Simulation summary

* amorphous InZnO_x (In/Zn = 1/5), O atom (neighbours Zn at 1.97 Å (which has 4 O), Zn at 1.98 Å (5 O), Zn at 2.07 Å (4 O), In at 2.16 Å (5 O); 2.86 Å from the defect) at an O vacancy (charge +2; the missing O was bonded to 2 In and 2 Zn; nearest metals In at 1.8 Å, Zn at 2.2 Å, Zn at 2.5 Å, In at 2.9 Å and Zn at 3.2 Å), spectral broadening 1 eV, measured ZnO peak used as the energy calibration standard: LAK with a full core hole on r2SCAN geometries (remark: not checked against measurements; a learned potential made the glass) cross section at the 1st of 5 maxima in the O K-edge NEXAFS spectrum 0.26 Mb, oxygen K-edge photoabsorption cross section at peak 2 of 5 0.75 Mb, σ_abs at the 3rd of 5 O K-edge peaks 0.73 Mb, O K-edge absorption cross section at the 4th of 5 peaks 0.53 Mb, O K-edge absorption cross section at the 5th of 5 peaks 0.46 Mb
* low quartz (SiO2), C_Si-V_O pair, overall spin moment 0 μB when the defect charge is +2, 1 μB when it is +1, metastable arrangement when it is +2: HISS (remark: one charge is never the lowest (negative U); the carrier changes its orbital on the way; one vibration describes it poorly; from an extrapolated curve; such barriers missed their lab check, and real ones can be far lower) classical barrier to electron trapping by the defect in charge state +2, from configuration-coordinate curves 0.34 eV
* CO adsorbed on Rh(100): RPBE//rev-vdW-DF2 (remark: the same calculation in rev-vdW-DF2 missed its lab check on binding energies) harmonic free energy of adsorption at 10 Pa and 200 °C -0.51 eV, harmonic free energy of adsorption at 10 Pa and 300 °C -0.28 eV, harmonic free energy of adsorption at 10 Pa and 400 °C -0.05 eV
* Si(110) surface with each topmost Si atom bonded to one H atom, etch step (*Si)(*SiH)2Si• + CH3F(g) → (*Si)(*SiH)2SiF + CH3(g) (the dangling bond taking F from CH3F), periodic slab with a lateral area of 1.25 nm²: transition-state theory on HSE06-D3(BJ)//r2SCAN+rVV10 with a ωB97M-V cluster correction (remark: r2SCAN+rVV10 missed its lab check on barriers; semilocal DFT tends to lower or remove radicals' barriers) common logarithm of the rate in s⁻¹ per empty site for crossing the barrier from the gas at 1 Torr and 25 °C -10.6, common logarithm of the rate in s⁻¹ per empty site for crossing the barrier from the gas at 1 Torr and 250 °C -4.3, common logarithm of the rate in s⁻¹ per empty site for crossing the barrier from the gas at 1 Torr and 600 °C -0.7, log10(k/s⁻¹) for barrier crossing from the adsorbed state at 25 °C -3.1
* *TiF4 → *TiF3 + *F on the Si/Ti-terminated Ti5Si3(0001) facet: r2SCAN+rVV10//rev-vdW-DF2 (remark: this method puts whole depositions too far uphill; run without spin, with rev-vdW-DF2's change with spin added; the program warned about an electronic state) reaction energy for separately adsorbed reactants and products -1.32 eV
* reactant complex of the gas-phase ligand exchange Ru(CH3)Cp(CO)2 + AlCl3 → RuCpCl(CO)2 + Al(CH3)Cl2, singlet spin state: ωB97M-V//ωB97X-D3(BJ) (remark: not checked against measurements) enthalpy change from the free reactants at 298 K -62.7 kJ/mol
* wurtzite GaN (P63mc, no. 186), Be_Ga-Mn_Ga pair, most stable geometry for each charge state: HSE06 hybrid DFT (remark: its two charges lie on unlike sites or axes; not checked against measurements) CTL (0/-1) referenced to the valence band edge, cell volume changed hydrostatically by -1.5% 1.388 eV, CTL (0/-1) referenced to the valence band edge, cell volume changed hydrostatically by +1.5% 1.312 eV, (0/-1) charge transition level above the VBM at +2% biaxial strain in the (001) plane 1.115 eV, thermodynamic transition level (0/-1) relative to the valence band maximum, uniaxial stress along [100] giving -1% strain, energetically preferred orientation 1.351 eV, thermodynamic transition level (0/-1) relative to the valence band maximum, uniaxial stress along [100] giving +1% strain, energetically preferred orientation 1.335 eV
* α-Al2O3, C_O-Ga_Al pair, charge -1, spin 1/2, about C1 symmetry, nucleus: C with 1 Ga at 1.86 Å and 3 Al at 1.89 to 1.98 Å, part of the defect and with the most spin: HSE06 hybrid DFT smallest-magnitude principal value of the ¹³C hyperfine tensor -26.9 MHz, intermediate-magnitude principal value of the ¹³C hyperfine tensor -27.3 MHz, principal ¹³C hyperfine coupling constant of largest magnitude 170 MHz, core polarisation term of the ¹³C isotropic HFCC -73.2 MHz
* RuAl(110)/TaN(111)/RuAl(110) sandwich with CsCl-type RuAl and 7 atomic planes of N-terminated rock-salt TaN, layers named in order from the bottom, domain matching 8:12:8 in surface cells, strain within 3%, close-packed rows offset in azimuth by 7° then 7° relative to the preceding layer: r2SCAN + Landauer transport (remark: this method missed its lab check on sharp joins of pure metals; an idealized interface; a form of nearly equal energy has another resistance; a layer is distorted or partly rebuilt; it has moments that may be an artifact) areal resistance 28.5 fΩ m², average probability of electron reflection 97.5 %, Landauer conductance per unit area 0.03422 ×10¹⁵ S/m²
* rock-salt PbS, point defect Si_Pb: HSE06 hybrid DFT (remark: this method missed its lab check) highest stable charge state 2 e, minimum stable charge state 0.00 e
* splitting of surface-bound BH into adsorbed boron and hydrogen atoms on Pt(111): rev-vdW-DF2 (remark: not checked against measurements) reaction energy for separately adsorbed reactants and products 0.28 eV
* fluorine loss from adsorbed SiF2I (SiF2I* → SiFI* + F*) on the Mo/Si-terminated (110) slab of tetragonal MoSi2: rev-vdW-DF2 (remark: not checked against measurements) reaction energy for separately adsorbed reactants and products 0.85 eV
* OH-covered monoclinic HfO2(-111) (2.3 terminal OH nm⁻², 2.3 bridging OH nm⁻²), band of the O-H stretch of hydrogen-bonded OH bonded to two Hf (one mode per cell) at the reacting site after the step O-H* + HfCp2Cl2 → O-Hf(C5H5)2Cl* + HCl, lateral cell size 1.3 nm²: DFT (PBEsol) (remark: the product may have lower forms) d_avg of the bonds involved in the stretching mode 1.000 angstrom
* isolated Ir atom adsorbed at the B-type ledge of Zr(0001) (triangular microfacet geometry): r2SCAN+rVV10 (remark: the slab's magnetism may be an artefact) energy at the lower step edge relative to the terrace -0.705 eV
* reaction AlH(acac)* → Al(acac)* + H* on Al-terminated NiAl(100), acac: acetylacetonate: harmonic transition-state theory on r2SCAN+rVV10//rev-vdW-DF2 (remark: the same calculation in rev-vdW-DF2 missed its lab check on barriers) log10 of the forward rate coefficient in s⁻¹ at 200 °C 6.6, log10 of the forward rate coefficient in s⁻¹ at 300 °C 7.9, log10 of the forward rate coefficient in s⁻¹ at 400 °C 8.7, log10 of the reverse reaction rate per site in s⁻¹ at unit coverages and 300 °C 9.9
* monoclinic ZrO2 (P21/c, no. 14), point defect Au_Zr, +2 charge state, S = 1/2, symmetry close to C1: PBEsol on HSE06 geometries total spin-up minus spin-down population of the Au atoms 0.00 electrons, total spin-up minus spin-down population of the O atoms 1.03 electrons, total spin-up minus spin-down population of the Zr atoms -0.03 electrons